Relaxed structures from a DFT study of a Ge vacancy near the interface of SiO2 on Si0.5Ge0.5(001) strained to Si

They can include metastable forms and reference structures, such as a clean host or a free molecule. Learned potentials proposed many of the starting structures, and made any amorphous part.

A periodic cell (Ge43H6O69Si89, charge -1, net moment 1 μB), relaxed in r2SCAN:
207
Lattice="10.8886 0 0 0 10.8886 0 0.5626 0.159 30.5215" pbc="T T T"
O 2.879 8.122 0.179
O 8.396 2.624 0.3
Si 1.703 7.05 0.642
Si 4.402 4.115 0.666
Si 3.944 9.29 0.682
Si 1.322 1.235 0.785
Si 7.298 1.502 0.817
Si 7.527 7.316 0.799
Si 9.165 9.073 0.793
Si 9.468 3.722 0.921
Si 2.797 5.35 1.909
Si 8.339 5.461 2.04
Ge 0.153 8.2 2.02
Ge 5.645 8.196 1.991
Ge 5.724 2.764 2.08
Si 2.802 10.843 2.06
Si 8.298 10.778 2.18
Ge 0.096 2.561 2.313
Ge 4.206 6.727 3.325
Ge 4.217 1.364 3.395
Si 1.523 4.084 3.475
Si 7.042 4.11 3.498
Ge 9.724 6.758 3.489
Si 1.497 9.513 3.504
Si 6.904 9.52 3.551
Ge 9.632 1.14 3.704
Si 2.865 2.721 4.831
Ge 5.543 5.383 4.826
Si 2.885 8.122 4.786
Si 8.347 2.734 4.912
Si 8.329 8.145 4.886
Ge 5.545 10.882 4.905
Ge 0.236 5.48 4.974
Ge 0.115 10.598 5.132
Si 4.168 4.078 6.24
Ge 6.925 6.775 6.226
Si 4.148 9.505 6.229
Ge 1.523 1.323 6.258
Ge 6.989 1.353 6.284
Si 9.669 4.099 6.28
Ge 1.459 7.089 6.411
Si 9.676 9.132 6.592
Si 2.833 5.491 7.62
Si 8.31 5.458 7.636
Ge 5.568 8.213 7.639
Ge 0.15 2.742 7.666
Ge 5.586 2.774 7.676
Si 2.812 10.805 7.663
Si 8.323 10.784 7.696
Ge 9.676 7.169 8.657
Si 1.422 9.346 8.866
Ge 4.123 1.395 9.002
Si 1.512 4.149 9.014
Si 6.995 4.118 9.048
Ge 9.639 1.339 9.07
Ge 4.195 6.813 9.065
Si 6.882 9.586 9.087
Ge 10.979 5.613 10.235
Si 8.276 8.193 10.337
Ge 5.5 0.074 10.448
Si 2.834 2.798 10.426
Si 2.834 8.257 10.4
Ge 11.054 10.765 10.38
Si 8.312 2.779 10.453
Ge 5.601 5.425 10.46
Si 9.669 4.203 11.749
Ge 1.528 1.351 11.788
Si 4.199 4.095 11.844
Ge 1.52 6.822 11.778
Ge 7 6.842 11.832
Si 9.574 9.504 11.767
Si 4.141 9.611 11.832
Ge 6.908 1.44 11.861
Ge 11.055 2.806 13.146
Si 8.221 10.836 13.146
Si 2.882 5.452 13.207
Si 8.337 5.451 13.24
Ge 10.944 8.15 13.166
Ge 5.581 8.287 13.158
Si 2.837 10.925 13.294
Ge 5.542 2.823 13.354
Ge 9.6 1.329 14.436
Si 1.431 9.482 14.523
Si 1.579 4.099 14.599
Ge 4.247 6.897 14.578
Si 6.908 9.569 14.646
Si 7.01 4.185 14.701
Ge 9.634 6.81 14.722
Ge 4.153 1.417 14.802
Si 10.908 10.778 15.808
Si 8.356 2.695 15.93
Si 2.783 8.208 15.937
Ge 11.119 5.407 16.046
Ge 5.797 5.745 16.073
Si 8.252 8.252 16.057
Si 3.001 3.022 16.183
Ge 5.602 10.908 16.159
O 1.061 0.897 16.58
Si 10.062 3.64 17.21
Si 4.224 4.627 17.314
Si 1.822 6.601 17.349
Si 9.422 9.784 17.322
Si 7.304 1.194 17.389
Si 3.965 9.619 17.351
Si 0.783 2.035 17.698
O 2.275 2.692 17.681
Ge 6.927 7.202 17.753
O 3.066 5.664 17.876
O 8.4 10.957 17.89
H 3.059 10.574 18.051
O 5.012 4.001 18.602
H 9.642 4.041 18.566
O 10.014 9.001 18.65
O 6.809 2.035 18.706
O 1.105 7.217 18.679
Si 5.331 8.565 18.882
O 11.209 1.259 19.046
Si 6.316 3.432 19.358
O 7.542 4.503 19.416
O 9.585 6.457 19.45
Si 10.638 7.702 19.401
Si 8.005 6.058 19.641
O 5.938 9.86 19.727
O 4.776 7.539 20.056
Si 10.923 1.271 20.629
O 5.838 3.139 20.862
O 11.063 8.167 20.896
O 9.335 1.21 21.008
O 0.668 2.635 21.19
O 7.761 6.338 21.246
Si 5.645 10.428 21.218
O 0.702 10.807 21.244
O 4.651 0.81 21.273
O 3.259 2.99 21.526
Si 4.722 2.364 21.726
Si 4.592 7.686 21.662
O 7.041 10.923 21.841
O 1.6 4.992 21.93
Si 10.938 9.455 21.861
O 3.07 7.279 22.029
Si 8.6 0.263 22.111
Si 1.786 3.371 22.083
O 4.947 9.223 22.061
O 9.352 9.717 22.102
O 5.557 6.705 22.506
Si 7.05 6.119 22.691
Si 2.35 6.09 22.853
O 7.005 4.556 23.142
O 5.229 2.534 23.259
O 0.778 9.171 23.267
O 8.753 0.932 23.568
O 1.526 2.843 23.586
O 3.481 5.245 23.647
O 7.767 6.941 23.892
O 1.36 6.718 23.958
Si 6.224 3.498 24.102
H 1.983 3.246 24.332
Si 0.686 8.096 24.465
O 10.049 7.78 24.811
O 7.226 2.552 24.945
Si 8.107 1.194 25.018
O 5.359 4.352 25.175
Si 3.937 5.106 25.182
Si 8.619 7.214 25.244
O 7.2 10.796 25.458
O 1.412 8.681 25.767
O 2.771 4.19 25.851
O 4.06 6.562 25.855
O 9.339 1.431 26.035
O 8.789 5.82 26.067
O 7.957 8.35 26.199
O 5.442 8.824 26.24
H 2.875 10.623 26.446
Si 6.89 9.545 26.456
O 0.788 2.656 26.684
Si 4.555 7.652 26.948
Si 2.17 9.45 26.972
Si 10.179 2.214 27.168
Si 2.064 3.533 27.153
O 9.385 3.592 27.51
Si 9.002 5.173 27.542
O 3.255 8.385 27.581
O 3.157 2.584 27.866
O 5.304 4.145 27.94
O 5.426 6.827 28.046
O 6.931 10.152 27.962
O 1.644 4.734 28.136
O 1.098 9.939 28.082
O 5.43 1.439 28.29
O 7.616 5.34 28.347
O 10.209 5.984 28.284
O 10.36 1.165 28.392
Si 4.606 2.804 28.553
Si 6.034 5.437 28.627
Si 6.185 0.209 29.05
Si 0.615 5.479 29.136
Si 11.042 10.759 29.114
O 9.94 9.744 29.738
O 1.434 6.686 29.829
H 7.782 7.249 29.889
O 5.108 10.199 29.863
O 7.284 0.874 30.022
O 4.458 3.107 30.134
O 10.974 4.401 30.207
O 5.761 5.366 30.226
O 0.996 0.357 30.394
H 2.449 2.35 30.354

A periodic cell (Ge43H6O69Si89), relaxed in r2SCAN:
207
Lattice="10.8886 0 0 0 10.8886 0 0.5626 0.159 30.5215" pbc="T T T"
O 2.86 8.145 0.182
O 8.391 2.65 0.312
Si 1.686 7.07 0.637
Si 4.386 4.137 0.67
Si 3.923 9.314 0.677
Si 1.297 1.272 0.802
Si 7.291 1.523 0.808
Si 7.505 7.334 0.815
Si 9.152 9.089 0.79
Si 9.462 3.748 0.929
Si 2.776 5.379 1.921
Ge 0.139 8.217 2.021
Ge 5.615 8.222 1.998
Ge 5.716 2.785 2.072
Si 8.333 5.485 2.055
Si 2.779 10.862 2.062
Si 8.296 10.801 2.169
Ge 0.09 2.612 2.348
Ge 4.173 6.75 3.347
Ge 4.196 1.396 3.379
Si 1.512 4.149 3.52
Si 7.028 4.13 3.494
Ge 9.717 6.79 3.502
Si 1.471 9.534 3.509
Si 6.888 9.553 3.528
Ge 9.617 1.163 3.701
Si 2.851 2.745 4.833
Ge 5.525 5.397 4.821
Si 2.878 8.185 4.82
Ge 5.548 0.037 4.876
Si 8.341 2.762 4.904
Si 8.286 8.165 4.863
Ge 0.215 5.56 5.049
Ge 0.095 10.619 5.133
Si 4.166 4.084 6.237
Ge 6.913 6.778 6.214
Si 4.193 9.542 6.219
Ge 1.52 1.334 6.251
Ge 6.973 1.391 6.267
Si 9.67 4.104 6.286
Ge 1.556 7.11 6.532
Si 9.585 9.191 6.554
Si 8.281 5.438 7.618
Ge 5.574 8.213 7.636
Si 2.861 10.841 7.63
Ge 0.155 2.744 7.665
Ge 5.58 2.788 7.675
Si 2.879 5.463 7.683
Si 8.278 10.824 7.686
Ge 9.65 7.117 8.625
Si 1.548 9.283 8.766
Ge 9.654 1.318 9.05
Ge 4.147 1.399 9.014
Si 1.518 4.125 9.034
Si 7.01 4.091 9.056
Ge 4.257 6.786 9.091
Si 6.887 9.581 9.083
Ge 10.986 5.603 10.232
Si 8.287 8.178 10.317
Ge 11.06 10.677 10.293
Si 2.843 2.774 10.436
Si 2.876 8.221 10.398
Ge 5.515 0.062 10.453
Si 8.335 2.75 10.452
Ge 5.636 5.388 10.483
Ge 1.54 1.279 11.742
Si 9.682 4.18 11.744
Si 9.598 9.467 11.746
Ge 1.532 6.808 11.772
Ge 7.029 6.817 11.832
Si 4.163 9.594 11.832
Ge 6.925 1.424 11.862
Si 4.211 4.069 11.851
Ge 11.07 2.754 13.112
Si 8.244 10.811 13.128
Si 2.895 5.433 13.2
Si 8.36 5.428 13.244
Ge 10.958 8.128 13.166
Ge 5.599 8.261 13.151
Si 2.848 10.896 13.287
Ge 5.556 2.802 13.358
Ge 9.614 1.303 14.426
Si 1.444 9.46 14.522
Si 1.595 4.059 14.574
Ge 4.262 6.872 14.575
Si 6.931 9.545 14.634
Si 7.024 4.168 14.701
Ge 9.651 6.787 14.724
Ge 4.166 1.391 14.795
Si 10.921 10.758 15.806
Si 8.372 2.672 15.918
Si 2.797 8.184 15.931
Ge 11.139 5.37 16.026
Ge 5.812 5.727 16.075
Si 8.261 8.227 16.055
Ge 5.619 10.883 16.146
Si 3.013 2.998 16.174
O 1.064 0.884 16.576
Si 10.072 3.621 17.203
Si 4.236 4.603 17.311
Si 1.832 6.574 17.341
Si 3.976 9.603 17.339
Si 9.432 9.762 17.317
Si 7.316 1.178 17.383
Si 0.793 2.018 17.702
O 2.285 2.677 17.668
Ge 6.934 7.189 17.759
O 3.077 5.64 17.865
O 8.411 10.937 17.876
H 3.067 10.572 18.013
H 9.636 4.041 18.546
O 5.026 3.978 18.592
O 10.025 8.98 18.638
O 6.826 2.025 18.692
O 1.103 7.188 18.662
Si 5.331 8.559 18.885
O 11.222 1.251 19.05
Si 6.329 3.416 19.358
O 7.55 4.492 19.413
Si 10.648 7.685 19.402
O 9.59 6.444 19.452
Si 8.012 6.045 19.651
O 5.932 9.859 19.718
O 4.769 7.533 20.05
Si 10.93 1.265 20.637
O 5.849 3.121 20.858
O 11.078 8.161 20.888
O 9.339 1.203 21.003
O 0.672 2.631 21.195
O 7.76 6.333 21.247
Si 5.639 10.428 21.214
O 0.707 10.799 21.247
O 4.645 0.809 21.268
O 3.264 3.004 21.506
Si 4.719 2.363 21.722
Si 4.582 7.684 21.66
O 7.039 10.921 21.83
Si 10.938 9.446 21.86
O 1.59 4.99 21.954
O 3.063 7.274 22.026
Si 8.599 0.254 22.103
Si 1.793 3.368 22.086
O 4.939 9.222 22.051
O 9.349 9.706 22.083
O 5.552 6.707 22.499
Si 7.043 6.12 22.693
Si 2.349 6.091 22.867
O 6.994 4.558 23.14
O 5.217 2.538 23.256
O 0.765 9.164 23.272
O 8.754 0.915 23.563
O 1.555 2.818 23.585
O 3.487 5.248 23.653
O 7.754 6.944 23.898
O 1.379 6.729 23.985
Si 6.216 3.498 24.099
H 2.004 3.225 24.333
Si 0.678 8.099 24.48
O 10.043 7.759 24.816
O 7.224 2.55 24.931
Si 8.104 1.195 25.008
O 5.357 4.344 25.184
Si 3.938 5.106 25.189
Si 8.606 7.216 25.249
O 7.194 10.803 25.459
O 1.373 8.706 25.79
O 2.768 4.193 25.859
O 4.062 6.561 25.865
O 9.335 1.442 26.027
O 8.761 5.825 26.083
O 7.952 8.36 26.202
O 5.435 8.834 26.239
H 2.867 10.636 26.441
Si 6.882 9.554 26.453
O 0.774 2.669 26.692
Si 4.547 7.664 26.948
Si 2.162 9.468 26.979
Si 10.164 2.224 27.165
Si 2.05 3.546 27.156
O 9.367 3.598 27.523
Si 8.98 5.177 27.553
O 3.246 8.396 27.579
O 3.135 2.597 27.888
O 5.279 4.168 27.955
O 6.914 10.164 27.962
O 1.629 4.75 28.138
O 5.419 6.852 28.058
O 1.124 9.973 28.12
O 5.419 1.464 28.303
O 10.184 5.99 28.303
O 10.338 1.172 28.39
O 7.6 5.343 28.373
Si 4.585 2.824 28.562
Si 6.016 5.458 28.634
Si 6.176 0.229 29.045
Si 0.601 5.493 29.136
Si 11.033 10.784 29.123
O 9.941 9.747 29.739
O 1.418 6.704 29.832
H 7.762 7.248 29.91
O 5.1 10.227 29.874
O 7.28 0.889 30.021
O 4.437 3.127 30.148
O 10.98 4.421 30.229
O 5.734 5.395 30.238
O 0.936 0.411 30.431
H 2.434 2.379 30.371

A periodic cell (Ge43H6O69Si89, charge +1, net moment 1 μB), relaxed in r2SCAN:
207
Lattice="10.8886 0 0 0 10.8886 0 0.5626 0.159 30.5215" pbc="T T T"
O 2.85 8.122 0.18
O 8.364 2.628 0.288
Si 4.375 4.12 0.642
Si 1.672 7.05 0.615
Si 3.913 9.293 0.662
Si 1.283 1.208 0.756
Si 7.268 1.502 0.79
Si 7.467 7.311 0.786
Si 9.114 9.07 0.764
Si 9.442 3.723 0.89
Si 2.772 5.361 1.9
Si 8.298 5.457 2.011
Ge 0.113 8.198 1.988
Ge 5.595 8.201 1.994
Si 2.773 10.839 2.048
Ge 5.691 2.762 2.057
Si 8.265 10.779 2.159
Ge 0.068 2.549 2.279
Ge 4.158 6.726 3.341
Ge 4.192 1.361 3.374
Si 1.516 4.047 3.424
Ge 9.687 6.76 3.447
Si 7.004 4.113 3.47
Si 1.452 9.508 3.476
Si 6.867 9.527 3.526
Ge 9.597 1.145 3.673
Si 2.85 2.722 4.825
Ge 5.53 5.394 4.822
Si 2.822 8.148 4.816
Si 8.301 2.726 4.881
Ge 0.152 5.391 4.894
Si 8.296 8.149 4.85
Ge 5.507 10.876 4.894
Ge 0.111 10.634 5.097
Si 4.167 4.075 6.223
Ge 6.919 6.784 6.213
Si 4.132 9.5 6.242
Ge 1.512 1.335 6.255
Ge 6.944 1.364 6.257
Si 9.638 4.051 6.262
Ge 1.48 6.821 6.315
Si 9.609 9.226 6.503
Si 8.335 5.473 7.595
Ge 5.569 8.211 7.637
Ge 0.145 2.743 7.67
Ge 5.596 2.805 7.685
Si 2.861 5.438 7.694
Si 2.833 10.847 7.655
Si 8.294 10.835 7.688
Ge 9.783 7.125 8.612
Ge 4.171 1.395 9.018
Si 1.524 9.503 9.044
Ge 9.633 1.353 9.073
Si 1.526 4.096 9.051
Si 7.029 4.146 9.052
Ge 4.216 6.821 9.081
Si 6.91 9.574 9.067
Ge 11.023 5.59 10.274
Si 8.363 8.223 10.303
Ge 5.545 0.059 10.462
Si 2.878 2.778 10.458
Si 8.323 2.793 10.464
Ge 5.632 5.439 10.472
Si 2.875 8.236 10.463
Ge 11.038 10.841 10.457
Ge 1.573 1.372 11.843
Si 9.687 4.194 11.774
Ge 1.54 6.815 11.819
Ge 7.071 6.85 11.807
Si 9.604 9.507 11.798
Ge 6.929 1.447 11.873
Si 4.236 4.099 11.858
Si 4.188 9.614 11.86
Ge 11.083 2.819 13.183
Si 2.92 5.447 13.232
Ge 10.968 8.15 13.199
Ge 5.641 8.287 13.162
Si 8.237 10.843 13.163
Si 8.368 5.46 13.256
Si 2.874 10.919 13.325
Ge 5.568 2.826 13.375
Ge 9.626 1.326 14.449
Si 1.467 9.478 14.545
Si 1.612 4.107 14.629
Ge 4.3 6.89 14.583
Si 7.039 4.189 14.716
Ge 9.656 6.812 14.75
Si 6.941 9.573 14.668
Ge 4.184 1.421 14.824
Si 10.94 10.781 15.823
Si 8.389 2.699 15.941
Si 2.828 8.2 15.939
Ge 11.145 5.41 16.069
Ge 5.833 5.746 16.095
Si 8.275 8.255 16.081
Si 3.026 3.02 16.213
Ge 5.627 10.908 16.175
O 1.086 0.924 16.563
Si 10.09 3.643 17.231
Si 4.253 4.628 17.338
Si 9.453 9.789 17.344
Si 7.33 1.201 17.402
Si 1.851 6.607 17.367
Si 3.987 9.621 17.357
Si 0.807 2.03 17.719
O 2.301 2.688 17.701
Ge 6.954 7.205 17.779
O 3.092 5.666 17.881
O 8.427 10.964 17.888
H 3.062 10.581 18.024
O 5.047 4.011 18.614
H 9.651 4.052 18.576
O 6.835 2.046 18.704
O 1.129 7.235 18.681
O 10.04 9.004 18.66
Si 5.344 8.572 18.898
O 11.215 1.226 19.036
Si 6.346 3.436 19.381
O 7.572 4.506 19.422
Si 10.665 7.708 19.424
O 9.611 6.463 19.454
Si 8.038 6.056 19.668
O 5.946 9.871 19.723
O 4.777 7.541 20.049
Si 10.937 1.266 20.63
O 5.866 3.131 20.874
O 11.086 8.173 20.911
O 9.35 1.213 21.006
O 0.691 2.644 21.143
Si 5.652 10.435 21.223
O 4.657 0.815 21.27
O 7.779 6.343 21.258
O 0.72 10.81 21.253
O 3.277 3.008 21.497
Si 4.728 2.368 21.729
Si 4.59 7.688 21.662
O 7.052 10.927 21.832
O 1.605 4.999 21.907
Si 10.951 9.463 21.879
O 3.068 7.287 22.022
Si 8.609 0.269 22.112
Si 1.798 3.378 22.053
O 4.955 9.223 22.054
O 9.363 9.724 22.102
O 5.556 6.698 22.489
Si 7.047 6.119 22.698
Si 2.346 6.093 22.841
O 7.005 4.557 23.146
O 5.219 2.542 23.264
O 0.779 9.178 23.288
O 1.532 2.833 23.548
O 8.75 0.94 23.567
O 3.478 5.249 23.637
O 1.353 6.714 23.947
O 7.748 6.951 23.9
Si 6.217 3.503 24.107
H 1.987 3.225 24.3
Si 0.679 8.085 24.47
O 10.042 7.765 24.814
Si 8.09 1.193 25.012
O 7.214 2.553 24.951
O 5.353 4.361 25.178
Si 3.924 5.104 25.172
Si 8.608 7.216 25.246
O 7.18 10.794 25.445
O 2.76 4.176 25.835
O 1.398 8.653 25.783
O 4.029 6.554 25.864
O 9.313 1.416 26.047
O 8.762 5.818 26.072
O 7.952 8.355 26.205
O 5.429 8.814 26.222
Si 6.873 9.541 26.436
H 2.838 10.628 26.447
O 0.763 2.649 26.668
Si 4.538 7.652 26.938
Si 2.154 9.442 26.971
Si 2.037 3.528 27.126
Si 10.158 2.209 27.16
O 9.371 3.588 27.521
Si 8.975 5.166 27.538
O 3.253 8.396 27.591
O 3.118 2.582 27.868
O 5.271 4.147 27.944
O 6.897 10.15 27.949
O 5.411 6.833 28.046
O 1.613 4.732 28.111
O 1.082 9.918 28.096
O 5.397 1.447 28.301
O 10.17 5.984 28.299
O 10.351 1.167 28.397
O 7.594 5.325 28.359
Si 4.565 2.809 28.544
Si 6.011 5.439 28.613
Si 6.157 0.208 29.027
Si 0.591 5.473 29.11
Si 11.011 10.745 29.097
O 9.893 9.733 29.72
O 1.413 6.677 29.817
H 7.706 7.249 29.883
O 5.087 10.203 29.864
O 7.258 0.861 30.015
O 4.402 3.118 30.132
O 10.974 4.401 30.21
O 5.736 5.372 30.223
H 2.416 2.31 30.319
O 0.94 0.314 30.416

A periodic cell (Ge43H6O69Si89, charge +2), relaxed in r2SCAN:
207
Lattice="10.8886 0 0 0 10.8886 0 0.5626 0.159 30.5215" pbc="T T T"
O 2.855 8.132 0.186
O 8.379 2.634 0.294
Si 4.384 4.124 0.629
Si 1.681 7.052 0.608
Si 3.922 9.3 0.654
Si 1.291 1.221 0.751
Si 7.281 1.507 0.78
Si 7.488 7.314 0.78
Si 9.128 9.078 0.754
Si 9.458 3.729 0.891
Si 2.789 5.366 1.903
Ge 5.703 2.768 2.05
Si 8.315 5.463 2.018
Ge 0.121 8.204 1.985
Ge 5.614 8.204 1.984
Si 2.781 10.85 2.046
Si 8.282 10.786 2.155
Ge 0.086 2.564 2.292
Ge 4.184 6.732 3.328
Ge 4.201 1.373 3.364
Si 1.524 4.074 3.438
Si 7.016 4.116 3.465
Ge 9.7 6.773 3.452
Si 1.465 9.508 3.466
Si 6.876 9.539 3.514
Ge 9.614 1.147 3.673
Si 2.858 2.728 4.825
Ge 5.547 5.392 4.825
Si 2.854 8.153 4.793
Si 8.296 8.158 4.846
Si 8.317 2.734 4.878
Ge 0.176 5.438 4.926
Ge 5.519 10.893 4.885
Ge 0.115 10.617 5.103
Ge 1.507 1.338 6.242
Si 4.177 4.076 6.221
Ge 6.924 6.798 6.214
Si 4.148 9.508 6.223
Ge 6.954 1.375 6.251
Si 9.652 4.073 6.255
Ge 1.527 6.892 6.343
Si 9.595 9.217 6.521
Si 8.349 5.488 7.6
Ge 5.566 8.217 7.639
Si 2.831 10.836 7.64
Ge 0.145 2.745 7.672
Ge 5.6 2.805 7.678
Si 2.872 5.437 7.682
Si 8.284 10.841 7.682
Ge 9.745 7.192 8.63
Ge 4.161 1.403 9.018
Si 1.516 4.115 9.039
Si 7.037 4.144 9.049
Si 1.549 9.474 9.05
Ge 9.629 1.354 9.064
Ge 4.23 6.803 9.075
Si 6.894 9.589 9.065
Ge 10.997 5.6 10.267
Si 8.327 8.239 10.327
Ge 11.018 10.808 10.436
Ge 5.53 0.061 10.467
Si 2.862 2.784 10.454
Si 8.318 2.786 10.468
Ge 5.638 5.429 10.474
Si 2.873 8.184 10.467
Ge 1.571 1.358 11.827
Si 9.675 4.195 11.772
Ge 1.516 6.799 11.828
Ge 7.059 6.844 11.815
Si 9.588 9.507 11.812
Si 4.167 9.611 11.848
Ge 6.917 1.449 11.875
Si 4.231 4.097 11.855
Ge 11.064 2.801 13.173
Si 2.908 5.438 13.232
Ge 10.954 8.145 13.207
Ge 5.618 8.277 13.164
Si 8.222 10.845 13.171
Si 8.36 5.459 13.264
Si 2.859 10.905 13.325
Ge 5.557 2.824 13.379
Ge 9.608 1.324 14.457
Si 1.452 9.472 14.549
Si 1.606 4.089 14.621
Ge 4.279 6.885 14.586
Si 7.029 4.189 14.72
Si 6.925 9.567 14.667
Ge 4.177 1.413 14.82
Ge 9.647 6.806 14.758
Si 10.928 10.779 15.828
Si 2.814 8.195 15.944
Si 8.378 2.7 15.95
Ge 11.137 5.393 16.063
Ge 5.822 5.749 16.095
Si 8.259 8.249 16.084
Si 3.017 3.009 16.211
Ge 5.613 10.899 16.178
O 1.076 0.925 16.556
Si 10.083 3.635 17.24
Si 4.245 4.622 17.341
Si 9.442 9.784 17.349
Si 7.318 1.197 17.408
Si 1.839 6.597 17.367
Si 3.974 9.615 17.363
Si 0.802 2.022 17.725
O 2.296 2.681 17.697
Ge 6.944 7.2 17.787
O 3.079 5.656 17.874
O 8.414 10.958 17.884
H 3.044 10.576 18.017
O 5.043 4.003 18.607
H 9.645 4.057 18.579
O 6.823 2.041 18.706
O 1.113 7.224 18.673
O 10.029 8.995 18.656
Si 5.332 8.569 18.909
O 11.211 1.213 19.034
Si 6.338 3.431 19.387
O 7.564 4.502 19.414
Si 10.656 7.702 19.43
O 9.602 6.457 19.451
Si 8.032 6.047 19.678
O 5.935 9.871 19.719
O 4.767 7.534 20.051
Si 10.938 1.259 20.635
O 5.857 3.132 20.877
O 11.084 8.171 20.91
O 9.35 1.204 21.003
O 0.692 2.64 21.133
Si 5.65 10.432 21.227
O 4.659 0.813 21.273
O 7.772 6.337 21.26
O 0.725 10.804 21.252
O 3.273 3.004 21.501
Si 4.723 2.365 21.738
Si 4.582 7.683 21.668
O 7.056 10.914 21.827
O 1.599 4.995 21.911
Si 10.957 9.46 21.886
O 3.061 7.282 22.023
Si 8.611 0.263 22.115
Si 1.793 3.374 22.055
O 4.952 9.218 22.051
O 9.37 9.721 22.112
O 5.551 6.693 22.488
Si 7.041 6.114 22.705
Si 2.343 6.088 22.847
O 7.003 4.551 23.145
O 5.22 2.537 23.269
O 0.794 9.171 23.288
O 1.521 2.824 23.546
O 8.747 0.945 23.565
O 3.48 5.244 23.635
O 7.74 6.947 23.905
O 1.359 6.709 23.96
Si 6.219 3.5 24.111
H 1.977 3.213 24.299
Si 0.681 8.081 24.473
O 10.038 7.766 24.797
Si 8.093 1.194 25.012
O 7.216 2.553 24.959
O 5.356 4.362 25.181
Si 3.927 5.104 25.171
Si 8.61 7.215 25.243
O 7.186 10.793 25.445
O 2.766 4.175 25.835
O 1.382 8.65 25.797
O 4.031 6.554 25.862
O 9.317 1.417 26.047
O 8.774 5.82 26.073
O 7.958 8.352 26.208
O 5.435 8.816 26.218
Si 6.879 9.539 26.431
H 2.84 10.625 26.425
O 0.769 2.648 26.667
Si 4.542 7.655 26.932
Si 2.16 9.445 26.965
Si 2.043 3.527 27.122
Si 10.163 2.212 27.156
O 9.379 3.591 27.526
Si 8.981 5.167 27.537
O 3.259 8.402 27.588
O 3.123 2.581 27.871
O 5.274 4.151 27.945
O 6.905 10.147 27.948
O 5.414 6.839 28.045
O 1.621 4.73 28.112
O 1.109 9.937 28.108
O 5.409 1.452 28.3
O 10.174 5.984 28.31
O 10.356 1.175 28.401
O 7.6 5.329 28.36
Si 4.571 2.811 28.538
Si 6.016 5.445 28.605
Si 6.17 0.212 29.018
Si 0.601 5.473 29.106
Si 11.023 10.757 29.095
O 9.908 9.736 29.716
O 1.426 6.677 29.816
H 7.733 7.233 29.879
O 5.098 10.213 29.866
O 7.27 0.862 30.013
O 4.411 3.116 30.132
O 10.994 4.408 30.221
O 5.742 5.379 30.221
H 2.415 2.327 30.313
O 0.931 0.33 30.432
